Task: estimate the DFT-HSE06 result for Ga2Al2C3 (R-3m).
Answer: calculated band gap 1.11 eV

Q: What does r2SCAN+U give for CuMnPt2O6 (Cmmm)?
A: The calculated band gap is 0.54 eV.

Task: estimate the DD-RSH-CAM with spin-orbit coupling result for Rb3Ca2VMo2O12 (C2).
Answer: calculated band gap 6.76 eV

Task: estimate the DFT-r2SCAN result for Zr6RuAl2 (P-62m).
Answer: calculated band gap 0.00 eV